{"formula": "Lu-Pa-Pt compound LuPaPt₄", "sg": "No. 107", "xc": "r²SCAN", "net magnetic moment μ [μB/atom]": 0.00}
{"formula": "potassium sodium hydride KNa₃H₄", "sg": "No. 166", "xc": "r2SCAN+rVV10", "net magnetic moment μ [μB/atom]": 0.00}
{"formula": "Ti₂InN MAX phase", "xc": "r2SCAN+rVV10", "net magnetic moment μ [μB/atom]": 0.00}
{"formula": "phosphorus oxynitride", "sg": "No. 5", "xc": "r²SCAN", "net magnetic moment μ [μB/atom]": 0.00}
{"formula": "YbAgGe", "sg": "P-62m", "xc": "r²SCAN", "remark": "the magnetic order is undecided", "net magnetic moment μ [μB/atom]": 0.14}
{"formula": "RbLiSiF6", "sg": "F-43m", "xc": "r²SCAN", "net magnetic moment μ [μB/atom]": 0.00}
{"formula": "K₄Ge(P₂S₆)₂", "sg": "No. 15", "xc": "r2SCAN+rVV10", "net magnetic moment μ [μB/atom]": 0.00}
{"formula": "niobium beryllium arsenide NbBeAs", "sg": "No. 129", "xc": "r²SCAN", "net magnetic moment μ [μB/atom]": 0.00}
{"formula": "BaLaAlO4", "sg": "I4mm", "xc": "r²SCAN", "net magnetic moment μ [μB/atom]": 0.00}
{"formula": "CsBiSbF₇", "sg": "No. 1", "xc": "r²SCAN", "net magnetic moment μ [μB/atom]": 0.00}
{"formula": "jagüéite (Cu₂Pd₃Se₄)", "xc": "r²SCAN", "net magnetic moment μ [μB/atom]": 0.00}
{"formula": "yttrium niobium germanide Y₂Nb₃Ge₄", "sg": "No. 14", "xc": "r²SCAN", "net magnetic moment μ [μB/atom]": 0.00}
{"formula": "Cu₄Te₃Se", "sg": "No. 25", "xc": "r2SCAN+rVV10", "net magnetic moment μ [μB/atom]": 0.00}
{"formula": "Sn₂SCl₂", "sg": "No. 43", "xc": "r²SCAN", "net magnetic moment μ [μB/atom]": 0.00}
{"formula": "calcium tin telluride CaSnTe₂", "sg": "No. 123", "xc": "r2SCAN+rVV10", "net magnetic moment μ [μB/atom]": 0.00}
{"formula": "LiAl(CN₂)₂", "sg": "No. 10", "xc": "r2SCAN+rVV10", "net magnetic moment μ [μB/atom]": 0.00}